Calculated properties

At the RPBE level, Ga migration in bulk fcc Cu (remark: the same calculation in r2SCAN missed its lab check) shows an energy of Ga in the substitutional position above its ground-state configuration there of 0.00 eV and a relative energy of the substitutional Ga–vacancy pair on Cu sites, referenced to the most stable Ga state there of 0.90 eV.